Computed values

formula, system, functional, remark, result
zircon-type hafnium silicate, "Si_Hf-V_O associate, charge +1, spin 1/2, about Cs symmetry, nucleus: O with 2 Si at 1.65 to 1.98 Å and 1 Hf at 2.25 Å, 3.98 Å from the atom with the most spin", r2SCAN on HSE06 geometries, this charge is never the stable one; in a test radical the isotropic part was over 25% off the all-electron value, ¹⁷O isotropic hyperfine coupling constant -7.61 MHz; anisotropic ¹⁷O hyperfine coupling constant b (A∥ = a + 2b) -1.15 MHz
clean TiC(100) surface, "ordered monolayer of the thiol C10H5F17S (R-SH → RS* + ½ H2, R = 1H,1H,2H,2H-perfluorodecyl), 2.68 molecules per nm², 1 per cell", rev-vdW-DF2, -, "number of gauche torsions along the tails, N_g 0 per cell; average number of bonds to the surface 3 per molecule; distance from the adsorbed molecule's S to the surface C it is bonded to 1.81 Å; average length of the bonds between the molecule's sulfur and surface titanium 2.54 Å"
substitutional bismuth on an tungsten site in a-W64B20N16, mean over sites, PBEsol on r2SCAN geometries, not checked against measurements; a learned potential made the glass; some hops end in hardly any well; only 1 site gave a value; sites were chosen for an easy hop of the host's atom, vacancy-mediated migration barrier into an adjacent W vacancy 0.01 eV; vacancy-hop activation energy relative to W self-diffusion (migration barrier difference minus binding energy) -2.12 eV
amorphous In-Ga-Zn-O (In:Ga:Zn = 10:1:1), "Zn atom (bonded to 4 O; 3.76 Å from the defect) at an O vacancy holding one H (charge -1; as H on metal; the missing O was bonded to 4 In; nearest metals In at 2.0 Å, In at 2.4 Å, Zn at 2.6 Å, In at 2.8 Å and In at 2.8 Å)", r2SCAN, "such values missed their lab check; a learned potential made the glass; it may ionize in a larger cell; metals trap two of the electrons, and in HSE06 such forms are almost never as stable as charge +1; includes a lasting rearrangement of the glass; the sign means little, as η is near 1", electric quadrupole interaction constant C_Q(⁶⁷Zn) 6.0 MHz; η_Q 0.98
"rhodium (111) surface, bare before adsorption, with 4.0 × 10¹⁴ F atoms/cm² adsorbed", "removal of one surface atom as Rh(g), 0.75 nm² cell", RPBE//r2SCAN+rVV10, not checked against measurements; an upper bound; r2SCAN+rVV10's magnetism here may be an artefact, "ΔE_removal at the most favorable site found, with any ligands drawn from the surface 5.57 eV"
RuCl2(CO)3* + H* -> RuCl(CO)3* + HCl* on Al/Ru-terminated RuAl (110), -, rev-vdW-DF2, "the barrier may be too low, as DFT didn't follow the whole path; the saddle is mainly another motion than the bond's breaking", "Ru-Cl separation at the saddle point for the dissociating bond 4.15 Å; TS Cl···H distance (bond formation) 1.34 Å; abs(ν_imag) at the TS, rigid slab 287 cm⁻¹; q_Bader(ads) at the TS -1.87 e; ΔE_ZPE‡ for the forward reaction -0.03 eV"
SiH(OSiH3)(SiH3)-SiH3 cluster model of Si native oxide with its Si-Si bond oxidized by H2O2 and HF in aqueous solution, "3 further explicit waters, etchant at 1 mol/L, its parts already together, multistep oxidation", B3LYP-D4/C-PCM, this method missed its lab check, G(top) − G(bottom) at 25 °C for the two points that set the ωB97M-V barrier 102.2 kJ mol⁻¹
reconstructed bare monoclinic HfO2(001) with O then replaced by 2 Cl at 5.7 per nm², "recoil ejection of HfCl4 from the surface, kick along the outward normal to the group HfCl4 as a whole with ligands that it shared with its neighbours, which has 1 Hf-O and 2 Cl-Hf bonds to the surface and whose Hf lies 1.98 Å below the highest atom, 1.06 nm² cell at 0 K", r2SCAN, -, "avg. Bader charge (bonded O neighbors, pre-kick) -1.29 e"
reaction Ru(cyclo[C(CH(CH3)2)CHCHC(CH2)CHCH])* → Ru* + cyclo[C(CH(CH3)2)CHCHC(CH2)CHCH]* on Ru(0001), -, harmonic transition-state theory on r2SCAN+rVV10//rev-vdW-DF2, "the same calculation in rev-vdW-DF2 missed its lab check on barriers; an adsorbate's ring lies on the surface, and has nearly left its metal", "log10(k_1/s⁻¹), forward step, T = 200 °C 8.9; log10(k_1/s⁻¹), forward step, T = 300 °C 9.6; log10(k_1/s⁻¹), forward step, T = 400 °C 10.0"
"thermal ALD of Co on Co(0001) from Co(iPr-amd)2, then NH3", "doses: 10 Pa for 2 s then 100 Pa for 10 s, with 5 s purges, iPr-amd: N,N'-diisopropylacetamidinate", a mean-field microkinetic model on r2SCAN+rVV10//rev-vdW-DF2 (worse than guessing on published processes), "this model missed its lab check; the precursor already loosens a ligand as it lands; the model has no sink for the precursor's carbon, so any that stays limits growth; no sign that the precursor is stable; the precursor may be bound too weakly, as this method favours another spin; saturation is unsure, as dense layers rebuild the surface", top of the ALD temperature window over a 50 to 400 °C sweep 400 °C
"HfO2 (polar orthorhombic, No. 29) doped with Si and Ti on 6.25% and 6.25% of the cation sites respectively", "stress-free, one quasi-random Hf28Si2Ti2O64 cell, single domain, axis 1 the long one and 3 along the polarization as counted from fluorite", PBEsol, not checked against measurements; the polar phase is strongly distorted, piezoelectric coefficient e33 -2.13 C m⁻²; piezoelectric coefficient e31 -2.44 C m⁻²; piezoelectric coefficient e32 -1.03 C m⁻²; piezoelectric coefficient e15 -0.39 C m⁻²; piezoelectric coefficient e24 0.81 C m⁻²
the reaction Ti(CH3CH(CH3)O)4(g) + 9/2 [AlH(CH3)2]2(g) → Al3Ti(s) + 6 AlH2(CH3)(g) + 4 CH3C(CH3)O(g) + 4 CH3CHCH2(g) + 13/2 H2(g), -, ωB97M-V with measured sublimation enthalpies and rev-vdW-DF2's formation energy of the solid, this method missed its lab check, enthalpy change of the reaction at 298 K 16.08 eV